## K3PbNp3S8 (space group R-3m)
r2SCAN+rVV10 results
unscreened plasma frequency: 0.54 eV
r.m.s. Fermi speed: 1.04 ×10⁵ m/s
ρλ: 191 ×10⁻¹⁶ Ω m²
minimum plasma energy ħω_p: 0.05 eV
largest principal plasma frequency: 0.66 eV
resistivity × MFP along the best axis: 128 ×10⁻¹⁶ Ω m²

## La3HfPd12 (space group P4/mmm)
r2SCAN meta-GGA results
unscreened plasma frequency: 3.76 eV
r.m.s. Fermi speed: 6.67 ×10⁵ m/s
ρλ: 25.2 ×10⁻¹⁶ Ω m²
minimum plasma energy ħω_p: 3.75 eV
largest principal plasma frequency: 3.76 eV
resistivity × MFP along the best axis: 23.4 ×10⁻¹⁶ Ω m²

## Am2O2At (space group C2/m)
r2SCAN meta-GGA results
unscreened plasma frequency: 0.22 eV
r.m.s. Fermi speed: 0.48 ×10⁵ m/s
ρλ: 532 ×10⁻¹⁶ Ω m²
minimum plasma energy ħω_p: 0.13 eV
largest principal plasma frequency: 0.27 eV
resistivity × MFP along the best axis: 377 ×10⁻¹⁶ Ω m²

## Mg2RhIr intermetallic (space group Fm-3m)
r2SCAN meta-GGA results
unscreened plasma frequency: 7.87 eV
r.m.s. Fermi speed: 8.05 ×10⁵ m/s
ρλ: 7.07 ×10⁻¹⁶ Ω m²

## AgAuZnGa intermetallic (space group F-43m)
r2SCAN meta-GGA results
unscreened plasma frequency: 7.73 eV
r.m.s. Fermi speed: 14.0 ×10⁵ m/s
ρλ: 11.6 ×10⁻¹⁶ Ω m²

## SrZnBi2 intermetallic (space group Pnma)
r2SCAN+rVV10 results
unscreened plasma frequency: 1.61 eV
r.m.s. Fermi speed: 5.39 ×10⁵ m/s
ρλ: 128 ×10⁻¹⁶ Ω m²
minimum plasma energy ħω_p: 0.65 eV
largest principal plasma frequency: 2.31 eV
resistivity × MFP along the best axis: 72.8 ×10⁻¹⁶ Ω m²

## La4Co2Sn intermetallic (space group Cc)
r2SCAN meta-GGA results
unscreened plasma frequency: 0.96 eV
r.m.s. Fermi speed: 1.53 ×10⁵ m/s
ρλ: 88.5 ×10⁻¹⁶ Ω m²
minimum plasma energy ħω_p: 0.93 eV
largest principal plasma frequency: 1.01 eV
resistivity × MFP along the best axis: 79.2 ×10⁻¹⁶ Ω m²

## Ca3BiO6 (calcium bismuth oxide) (space group R-3)
r2SCAN meta-GGA results
unscreened plasma frequency: 1.00 eV
r.m.s. Fermi speed: 0.91 ×10⁵ m/s
ρλ: 46.8 ×10⁻¹⁶ Ω m²
minimum plasma energy ħω_p: 0.95 eV
largest principal plasma frequency: 1.02 eV
resistivity × MFP along the best axis: 45.3 ×10⁻¹⁶ Ω m²

## MgTiTa intermetallic (space group P4/nmm)
r2SCAN meta-GGA results
unscreened plasma frequency: 3.57 eV
r.m.s. Fermi speed: 3.46 ×10⁵ m/s
ρλ: 14.0 ×10⁻¹⁶ Ω m²
minimum plasma energy ħω_p: 2.73 eV
largest principal plasma frequency: 3.92 eV
resistivity × MFP along the best axis: 11.5 ×10⁻¹⁶ Ω m²

## ScZr14Ti (space group Amm2)
r2SCAN meta-GGA results
unscreened plasma frequency: 2.03 eV
r.m.s. Fermi speed: 1.74 ×10⁵ m/s
ρλ: 22.9 ×10⁻¹⁶ Ω m²
minimum plasma energy ħω_p: 1.77 eV
largest principal plasma frequency: 2.29 eV
resistivity × MFP along the best axis: 17.2 ×10⁻¹⁶ Ω m²

## CoIn6Bi2 intermetallic (space group P-62m)
r2SCAN+rVV10 results
unscreened plasma frequency: 3.76 eV
r.m.s. Fermi speed: 5.16 ×10⁵ m/s
ρλ: 19.3 ×10⁻¹⁶ Ω m²
minimum plasma energy ħω_p: 3.53 eV
largest principal plasma frequency: 4.18 eV
resistivity × MFP along the best axis: 16.4 ×10⁻¹⁶ Ω m²

## Y11Ni4Al9 intermetallic (space group Cmmm)
r2SCAN meta-GGA results
unscreened plasma frequency: 2.48 eV
r.m.s. Fermi speed: 3.31 ×10⁵ m/s
ρλ: 28.9 ×10⁻¹⁶ Ω m²
minimum plasma energy ħω_p: 1.43 eV
largest principal plasma frequency: 3.63 eV
resistivity × MFP along the best axis: 14.3 ×10⁻¹⁶ Ω m²

## G-phase Ta6Co16Si7
r2SCAN meta-GGA results
unscreened plasma frequency: 1.35 eV
r.m.s. Fermi speed: 1.00 ×10⁵ m/s
ρλ: 31.2 ×10⁻¹⁶ Ω m²

## Ba3Fe2NbO9 (barium iron niobium oxide) (space group P-3m1)
r2SCAN+U results
unscreened plasma frequency: 1.11 eV
r.m.s. Fermi speed: 2.47 ×10⁵ m/s
ρλ: 109 ×10⁻¹⁶ Ω m²
minimum plasma energy ħω_p: 0.87 eV
largest principal plasma frequency: 1.21 eV
resistivity × MFP along the best axis: 96.0 ×10⁻¹⁶ Ω m²

## TiPd6Cu5 (space group Cmmm)
r2SCAN meta-GGA results
unscreened plasma frequency: 4.25 eV
r.m.s. Fermi speed: 5.25 ×10⁵ m/s
ρλ: 15.4 ×10⁻¹⁶ Ω m²
minimum plasma energy ħω_p: 3.78 eV
largest principal plasma frequency: 4.68 eV
resistivity × MFP along the best axis: 13.1 ×10⁻¹⁶ Ω m²

## YHf3Ir2 (space group Pmc21)
r2SCAN meta-GGA results
unscreened plasma frequency: 2.44 eV
r.m.s. Fermi speed: 2.39 ×10⁵ m/s
ρλ: 21.9 ×10⁻¹⁶ Ω m²
minimum plasma energy ħω_p: 2.03 eV
largest principal plasma frequency: 2.98 eV
resistivity × MFP along the best axis: 15.1 ×10⁻¹⁶ Ω m²

## Mg6Ir5Cu intermetallic (space group Cmmm)
r2SCAN meta-GGA results
unscreened plasma frequency: 5.57 eV
r.m.s. Fermi speed: 5.96 ×10⁵ m/s
ρλ: 10.8 ×10⁻¹⁶ Ω m²
minimum plasma energy ħω_p: 5.04 eV
largest principal plasma frequency: 6.09 eV
resistivity × MFP along the best axis: 9.22 ×10⁻¹⁶ Ω m²

## Mg2CoB6 (magnesium cobalt boride) (space group Pbam)
r2SCAN meta-GGA results
unscreened plasma frequency: 2.32 eV
r.m.s. Fermi speed: 3.13 ×10⁵ m/s
ρλ: 32.6 ×10⁻¹⁶ Ω m²
minimum plasma energy ħω_p: 1.57 eV
largest principal plasma frequency: 3.22 eV
resistivity × MFP along the best axis: 18.7 ×10⁻¹⁶ Ω m²

## La3Pt4Sb4 (lanthanum platinum antimonide) (space group Immm)
r2SCAN meta-GGA results
unscreened plasma frequency: 2.40 eV
r.m.s. Fermi speed: 4.28 ×10⁵ m/s
ρλ: 38.7 ×10⁻¹⁶ Ω m²
minimum plasma energy ħω_p: 1.27 eV
largest principal plasma frequency: 2.80 eV
resistivity × MFP along the best axis: 28.3 ×10⁻¹⁶ Ω m²

## Cu2AuZn2 intermetallic (space group P4/mbm)
r2SCAN meta-GGA results
unscreened plasma frequency: 6.76 eV
r.m.s. Fermi speed: 9.67 ×10⁵ m/s
ρλ: 11.2 ×10⁻¹⁶ Ω m²
minimum plasma energy ħω_p: 6.57 eV
largest principal plasma frequency: 7.12 eV
resistivity × MFP along the best axis: 9.21 ×10⁻¹⁶ Ω m²

## Eu2ScMoO6 (space group P21/c)
r2SCAN+U results
unscreened plasma frequency: 0.31 eV
r.m.s. Fermi speed: 0.19 ×10⁵ m/s
ρλ: 112 ×10⁻¹⁶ Ω m²
minimum plasma energy ħω_p: 0.27 eV
largest principal plasma frequency: 0.37 eV
resistivity × MFP along the best axis: 79.2 ×10⁻¹⁶ Ω m²

## Sc5TaC4 (scandium tantalum carbide) (space group C2/m)
r2SCAN meta-GGA results
unscreened plasma frequency: 1.83 eV
r.m.s. Fermi speed: 2.39 ×10⁵ m/s
ρλ: 40.2 ×10⁻¹⁶ Ω m²
minimum plasma energy ħω_p: 1.33 eV
largest principal plasma frequency: 2.16 eV
resistivity × MFP along the best axis: 29.3 ×10⁻¹⁶ Ω m²

## Au5Al2Sn2 intermetallic (space group P-1)
r2SCAN meta-GGA results
unscreened plasma frequency: 5.33 eV
r.m.s. Fermi speed: 8.10 ×10⁵ m/s
ρλ: 14.7 ×10⁻¹⁶ Ω m²
minimum plasma energy ħω_p: 4.71 eV
largest principal plasma frequency: 5.80 eV
resistivity × MFP along the best axis: 12.7 ×10⁻¹⁶ Ω m²

## Ag6InO8(NO3) (space group Fmm2)
r2SCAN meta-GGA results
unscreened plasma frequency: 1.50 eV
r.m.s. Fermi speed: 1.81 ×10⁵ m/s
ρλ: 43.0 ×10⁻¹⁶ Ω m²
minimum plasma energy ħω_p: 1.35 eV
largest principal plasma frequency: 1.68 eV
resistivity × MFP along the best axis: 37.1 ×10⁻¹⁶ Ω m²

## Li4CuPu3S8 (lithium copper plutonium sulfide) (space group R-3m)
r2SCAN meta-GGA results
unscreened plasma frequency: 0.88 eV
r.m.s. Fermi speed: 0.97 ×10⁵ m/s
ρλ: 68.0 ×10⁻¹⁶ Ω m²
minimum plasma energy ħω_p: 0.75 eV
largest principal plasma frequency: 0.94 eV
resistivity × MFP along the best axis: 57.0 ×10⁻¹⁶ Ω m²

## MgNiSi2 (magnesium nickel silicide) (space group Cmcm)
r2SCAN meta-GGA results
unscreened plasma frequency: 4.67 eV
r.m.s. Fermi speed: 6.42 ×10⁵ m/s
ρλ: 16.9 ×10⁻¹⁶ Ω m²
minimum plasma energy ħω_p: 4.28 eV
largest principal plasma frequency: 5.03 eV
resistivity × MFP along the best axis: 14.7 ×10⁻¹⁶ Ω m²

## La3PuS4 (lanthanum plutonium sulfide) (space group C2/m)
r2SCAN meta-GGA results
unscreened plasma frequency: 2.69 eV
r.m.s. Fermi speed: 3.44 ×10⁵ m/s
ρλ: 27.7 ×10⁻¹⁶ Ω m²
minimum plasma energy ħω_p: 1.90 eV
largest principal plasma frequency: 3.10 eV
resistivity × MFP along the best axis: 22.2 ×10⁻¹⁶ Ω m²

## SrCa2ScSe4 (strontium calcium scandium selenide) (space group P2/m)
r2SCAN+rVV10 results
unscreened plasma frequency: 2.85 eV
r.m.s. Fermi speed: 4.74 ×10⁵ m/s
ρλ: 29.7 ×10⁻¹⁶ Ω m²
minimum plasma energy ħω_p: 2.65 eV
largest principal plasma frequency: 3.16 eV
resistivity × MFP along the best axis: 24.5 ×10⁻¹⁶ Ω m²

## Mg3Cu2Al7 intermetallic (space group R-3m)
r2SCAN meta-GGA results
unscreened plasma frequency: 6.12 eV
r.m.s. Fermi speed: 9.36 ×10⁵ m/s
ρλ: 13.0 ×10⁻¹⁶ Ω m²
minimum plasma energy ħω_p: 3.88 eV
largest principal plasma frequency: 6.97 eV
resistivity × MFP along the best axis: 10.3 ×10⁻¹⁶ Ω m²

## YScAu4 intermetallic (space group P4/mmm)
r2SCAN meta-GGA results
unscreened plasma frequency: 4.43 eV
r.m.s. Fermi speed: 6.52 ×10⁵ m/s
ρλ: 17.2 ×10⁻¹⁶ Ω m²
minimum plasma energy ħω_p: 4.20 eV
largest principal plasma frequency: 4.54 eV
resistivity × MFP along the best axis: 16.6 ×10⁻¹⁶ Ω m²

## Ti4Ta2Sn3C3 (titanium tantalum tin carbide) (space group C2/c)
r2SCAN meta-GGA results
unscreened plasma frequency: 4.15 eV
r.m.s. Fermi speed: 4.55 ×10⁵ m/s
ρλ: 15.2 ×10⁻¹⁶ Ω m²
minimum plasma energy ħω_p: 2.53 eV
largest principal plasma frequency: 4.76 eV
resistivity × MFP along the best axis: 12.1 ×10⁻¹⁶ Ω m²

## YCo2P2 (yttrium cobalt phosphide) (space group P-3m1)
r2SCAN meta-GGA results
unscreened plasma frequency: 4.76 eV
r.m.s. Fermi speed: 4.64 ×10⁵ m/s
ρλ: 10.4 ×10⁻¹⁶ Ω m²
minimum plasma energy ħω_p: 3.97 eV
largest principal plasma frequency: 5.11 eV
resistivity × MFP along the best axis: 9.30 ×10⁻¹⁶ Ω m²